{"compound": "Sr2RuTlO6", "space_group": "Fm-3m", "method": "HSE", "remark": "not the ground state", "net magnetization [μ_B/atom]": 0.30}
{"compound": "tetragonal ZnGdPtGe2", "space_group": "I-4m2", "method": "HSE", "net magnetization [μ_B/atom]": 1.42}
{"compound": "NiAs-type CrS", "system": "at the lattice parameters of NbS", "method": "HSEsol", "net magnetization [μ_B/atom]": 1.99}
{"compound": "triclinic MnWO4", "space_group": "P-1", "method": "r²SCAN", "remark": "not the ground state; doubtful: two programs disagree under PBEsol", "net magnetization [μ_B/atom]": 0.83}
{"compound": "orthorhombic MnCo2In3", "space_group": "Cmmm", "method": "LDA", "net magnetization [μ_B/atom]": 0.79}
{"compound": "tetragonal FeCu4S4", "space_group": "I-42m", "system": "uniaxial [001] strain of +1%", "method": "LDA", "net magnetization [μ_B/atom]": 0.44}
{"compound": "orthorhombic YCo2P2", "space_group": "Fmmm", "method": "GGA-PBEsol", "net magnetization [μ_B/atom]": 0.24}
{"compound": "Ce2AuZnSi2", "space_group": "P-6m2", "method": "HSEsol", "net magnetization [μ_B/atom]": 0.48}
{"compound": "MoPt2Co", "space_group": "P4/mmm", "method": "LDA", "net magnetization [μ_B/atom]": 0.51}
{"compound": "monoclinic NaCrTiS4", "space_group": "Cm", "system": "under an applied pressure of 2.5 GPa", "method": "GGA-PBEsol", "net magnetization [μ_B/atom]": 0.43}
{"compound": "SrEuAu2P2", "space_group": "Imm2", "system": "on the lattice of SrCaAu2P2", "method": "r²SCAN", "net magnetization [μ_B/atom]": 1.16}
{"compound": "L21 HfNi2Ga", "system": "at the lattice parameters of TiNi2Ga", "method": "MS-B86bl", "net magnetization [μ_B/atom]": 0.00}
{"compound": "MnFe2Si", "space_group": "Fm-3m", "system": "+1.5% uniaxial strain along [001]", "method": "HSE", "net magnetization [μ_B/atom]": 2.17, "experiment": "unstrained MnFe2Si (L2_1, Fm-3m): saturation moment per atom = 0.583 μB"}
{"compound": "tetragonal MnFe2Al3", "space_group": "P4/mmm", "method": "r²SCAN", "remark": "doubtful: it relaxed to a cell whose proportions differ from the given one's by over 8%", "net magnetization [μ_B/atom]": 1.25}
{"compound": "cubic Fe3PdP", "space_group": "Pm-3m", "method": "MS-PBEl", "net magnetization [μ_B/atom]": 1.59}
{"compound": "tetragonal Rh2FeAl", "space_group": "P4/mmm", "method": "PBEsol+SOC", "net magnetization [μ_B/atom]": 1.03}
{"compound": "cubic Sc2IrCo", "space_group": "Fm-3m", "method": "LAK", "net magnetization [μ_B/atom]": 0.06}
{"compound": "trigonal Eu2O2Se", "space_group": "P-3m1", "system": "-3% uniaxial deformation along [11-20], cell otherwise fixed", "method": "SCAN+rVV10", "net magnetization [μ_B/atom]": 2.40}
{"compound": "RuAu5", "space_group": "Cmmm", "method": "r2SCAN+rVV10", "net magnetization [μ_B/atom]": 0.34}
{"compound": "cubic MnRh", "space_group": "Pm-3m", "system": "+2.4% (110) biaxial strain", "method": "HSE", "net magnetization [μ_B/atom]": 2.52}
{"compound": "V2Zn5Fe", "space_group": "C222", "system": "on the lattice of V2AlZn5", "method": "v2-sregTM", "net magnetization [μ_B/atom]": 0.21}
{"compound": "rhombohedral Zr2VAl3", "space_group": "R-3m", "method": "MS2", "net magnetization [μ_B/atom]": 0.24}
{"compound": "MnAg2", "space_group": "P4/nmm", "system": "on the lattice of TiAg2", "method": "OFR2", "net magnetization [μ_B/atom]": 1.24}
{"compound": "tetragonal MnCuZn6", "space_group": "P4/mmm", "method": "PBEsol+SOC", "net magnetization [μ_B/atom]": 0.38}
{"compound": "Gd2Ni2GeSi", "space_group": "P-6m2", "method": "mBEEF", "net magnetization [μ_B/atom]": 2.53}
{"compound": "trigonal Pt3VSe2Te6", "space_group": "P3m1", "method": "r2SCAN+rVV10", "net magnetization [μ_B/atom]": 0.13}
{"compound": "triclinic FeN4", "space_group": "P-1", "method": "vdW-DF", "net magnetization [μ_B/atom]": 0.01}
{"compound": "BaMn2Sn2", "space_group": "I4/mmm", "system": "+2.25% shear strain between [100] and [001]", "method": "HISS", "net magnetization [μ_B/atom]": 0.00}
{"compound": "trigonal Fe7Al2", "space_group": "P-3m1", "method": "HSE03", "net magnetization [μ_B/atom]": 2.13}
{"compound": "orthorhombic CaCrOSe", "space_group": "Pmn21", "method": "GGA-PBEsol", "net magnetization [μ_B/atom]": 0.00}
{"compound": "hexagonal CoMoN2", "space_group": "P63/mmc", "method": "AM05", "net magnetization [μ_B/atom]": 0.72}
{"compound": "tetragonal Ti4NbCu3", "space_group": "P4/mmm", "method": "r²SCAN", "net magnetization [μ_B/atom]": 0.35}